DFT results

Crystal & Space group & Method & Remark & Compression modulus [GPa] \\
\hline
Be$_{2}$Zn & Fd$\bar{3}$m, No. 227 & HSE06 hybrid DFT & - & 112 \\
Ca$_{3}$N$_{2}$OZn & P4/mmm, No. 123 & DFT (PBEsol) & - & 95 \\
CuIn$_{4}$Ni & P4/mmm, No. 123 & SevenNet-0 (machine-learned potential) & - & 71 \\
As$_{2}$MoTa & Imm2, No. 44 & DFT-LDA & - & 206 \\
CoMnSe$_{4}$Zn$_{2}$ & P$\bar{4}$2m, No. 111 & MACE-MPA-0 (machine-learned potential) & doubtful: it relaxed to a cell whose proportions differ from the given one's by over 8% & 24 \\
AlAuPd$_{2}$ & P4/mmm, No. 123 & DFT (PBEsol) & - & 179 \\
Al$_{3}$GeRu$_{4}$ & Im$\bar{3}$m, No. 229 & DFT-LDA & - & 242 \\
AgCl$_{6}$NaSr$_{2}$ & R3, No. 146 & DFT (PBEsol) & - & 28 \\
MgPt$_{2}$ScSr & I$\bar{4}$m2, No. 119 & HSE06 hybrid DFT & - & 79 \\
GaAl5N5As & Cm & PET-OMAD-S (machine-learned potential) & - & 155 \\
Cd$_{2}$MgS$_{4}$Zn & Pm, No. 6 & PBE0-1/3 & - & 65 \\
CHf$_{3}$N$_{3}$Nb & Pmm2, No. 25 & DFT (PBEsol) & - & 283 \\
Co$_{4}$NiTa & F$\bar{4}$3m, No. 216 & MACE-MPA-0 (machine-learned potential) & - & 253 \\
In4AlP2As3 & R3m & PET-OMat-S (machine-learned potential) & - & 54 \\
K3LuNb2O8 & P-3m1 & DFT (PBEsol) & - & 44 \\
CdI$_{6}$Pb$_{2}$ & P$\bar{3}$1m, No. 162 & rev-vdW-DF2 & - & 14 \\
ScCo3C & Pm-3m & r2SCAN meta-GGA & - & 231 \\
Mo$_{2}$V$_{3}$ & R$\bar{3}$m, No. 166 & PET-OMat-S (machine-learned potential) & - & 206 \\
ZnTaPt2 & Pmm2 & DFT (PBEsol) & - & 227 \\
In2Ga2AsSb3 & P-4m2 & DFT (PBEsol) & - & 50 \\
AgAuK$_{2}$Te$_{2}$ & P$\bar{6}$m2, No. 187 & N12 & - & 27 \\
CoIr3Ni & Cm & DFT (PBEsol) & - & 315 \\
AgInMnS$_{3}$ & P1, No. 1 & r2SCAN meta-GGA & - & 59 \\
Al$_{2}$Ga$_{2}$S$_{3}$Se$_{2}$Te & P1, No. 1 & MACE-MPA-0 (machine-learned potential) & - & 29 \\